Calculated properties

When sulvanite-type Cu3TaTe4 (temperature: 300, bands: hse06, carriers: holes, doping: 19) is calculated with phonons at Γ and the response to a field (r2SCAN+rVV10), the εs (AMSET input) is 9.2 and the ħω_po is 17 meV.